1. Sr$_{3}$Ag$_{7}$In$_{2}$ (R-3m, rhombohedral): r2SCAN meta-GGA Bader volume averaged over Sr sites 20.7 Å3, Bader volume averaged over Ag sites 24.9 Å3, Bader volume averaged over In sites 24.1 Å3
2. Ca$_{12}$MgPd$_{5}$ (Immm, orthorhombic): r2SCAN meta-GGA magnesium electric field gradient (V$_{zz}$) 0.52 ×10²¹ V/m², (V$_{xx}$ − V$_{yy}$)/V$_{zz}$ at the Mg site 0.65, Mg NQCC (absolute value) 2.49 MHz, max. NQR freq. (Mg) 0.699 MHz
3. Sc$_{2}$Br$_{2}$Cl (C2/m, monoclinic): r²SCAN+rVV10 chlorine electric field gradient (V$_{zz}$) 2.26 ×10²¹ V/m², (V$_{xx}$ − V$_{yy}$)/V$_{zz}$ at the Cl site 0.80, Cl NQCC (absolute value) 4.47 MHz, max. NQR freq. (Cl) 2.46 MHz
4. C$_{6}$H$_{10}$Cl$_{2}$N$_{4}$ (P2$_{1}$/c, monoclinic): r²SCAN+rVV10 E above hull 154 meV/atom, cohesive energy per atom 4.44 eV per atom, mass density 1.63 g/cm3
5. RaIn$_{2}$F$_{8}$ (C2/m, monoclinic): r2SCAN meta-GGA shortest In–F distance 2.17 angstrom, shortest Ra–F distance 2.77 angstrom
6. AgBiPtS3 (P212121): HSE06 hybrid DFT computed E$_{g}$ (direct) 1.51 eV, computed band gap with SOC 1.18 eV, computed minimum direct band gap with spin-orbit coupling 1.18 eV
7. BaPdO$_{3}$ (P6$_{3}$/mmc, hexagonal): r2SCAN meta-GGA m$_{e}$* (∥ ab) 1.8 m0, m$_{e}$*[001] 0.79 m0
8. HfMn$_{6}$GaGe$_{5}$ (P6mm, hexagonal): r2SCAN meta-GGA Bader volume averaged over Hf sites 14.1 Å3, Bader volume averaged over Mn sites 11.5 Å3, Bader volume averaged over Ga sites 15.5 Å3, Bader volume averaged over Ge sites 16.9 Å3
9. C$_{14}$H$_{10}$N$_{4}$O$_{6}$Zn (P-1, triclinic): r²SCAN+rVV10 shifted to the HSE06 gap threshold energy for direct absorption of 1 per micrometer 4.52 eV, computed optical absorption onset relative to E$_{g}$ 0.48 eV, threshold energy for direct absorption of 10 per micrometer 4.95 eV, 589 nm absorption coefficient due to k-conserving transitions 0.00 per μm, η$_{max}$ of an ideal 0.5 μm thick solar cell (direct transitions only) 0.0 %
10. Sr$_{2}$H$_{3}$B$_{5}$O$_{11}$ (C2, monoclinic): r2SCAN meta-GGA pressure derivative of the band gap 70.0 meV/GPa, computed volume deformation potential of the band gap a$_{V}$ -6.00 eV, hydrostatic bulk modulus 85.8 GPa
11. Ca11(CN2)2N6 (P42/mnm): r2SCAN meta-GGA second-order elastic constant C$_{11}$ 111 GPa, second-order elastic constant C$_{12}$ 63.6 GPa, second-order elastic constant C$_{13}$ 44.1 GPa, second-order elastic constant C$_{33}$ 157 GPa, second-order elastic constant C$_{44}$ 22.7 GPa, second-order elastic constant C$_{66}$ 48.2 GPa
12. Ba$_{3}$ZnAl$_{4}$ (Pmmn, orthorhombic): r2SCAN meta-GGA zinc electric field gradient (V$_{zz}$) 5.89 ×10²¹ V/m², (V$_{xx}$ − V$_{yy}$)/V$_{zz}$ at the Zn site 0.92, Zn NQCC (absolute value) 17.4 MHz, max. NQR freq. (Zn) 4.65 MHz
13. Mg$_{2}$PdAu$_{5}$ (Pbam, orthorhombic): r2SCAN meta-GGA computed VBM–CBM gap 0.0 eV
14. Zr$_{2}$PN (P6$_{3}$/mmc, hexagonal): r2SCAN meta-GGA shortest Zr–N distance 2.32 angstrom, shortest Zr–P distance 2.65 angstrom
15. Pd$_{3}$Zn (Pmmn, orthorhombic): r2SCAN meta-GGA real permittivity ε′ at 633 nm -7.2, imaginary part of the dielectric function at 633 nm 21
16. La$_{6}$Mg$_{2}$Ag (C2/m, monoclinic): r2SCAN meta-GGA formation energy -0.1 eV per atom